First-principles data

compound & case & functional & remark & result \\
\hline
tantalum solute at the Σ9 (221)[1-10] coincidence-site-lattice symmetric tilt boundary in bcc molybdenum & one solute atom per 0.89 nm² & RPBE & only its sign in r2SCAN was checked against measurements & Rice-Wang change in the work of separation per solute atom (negative if embrittling) (solute at its most stable site on either fracture surface) 0.29 eV \\
Ag at the Σ13 (510)[001] symmetric tilt grain boundary in fcc Cu & one solute atom per 0.98 nm² & DFT-PBEsol & only its sign in r2SCAN was checked against measurements & Rice-Wang change in the work of separation per solute atom (negative if embrittling) (solute left where the cleavage finds it) 0.20 eV \\